DFT results

formula	space group	theory	formation energy from the elements [eV atom⁻¹]
Be₂Na₂O₃	I2₁3	r2SCAN meta-GGA	-2.26